non-crystalline InGaZnO4, O atom (bonded to 1 In and 2 Zn; 2.81 Å from the defect) at an O vacancy holding one H (charge +1; as H on metal; the missing O was bonded to 3 In and 1 Ga; nearest metals In at 2.2 Å, Ga at 2.3 Å, In at 2.3 Å, In at 2.7 Å and Ga at 3.6 Å) by HSE06 on r²SCAN geometries (remark: such values missed their lab check; a learned potential made the glass) → quadrupole coupling C_Q of ¹⁷O -3.92 MHz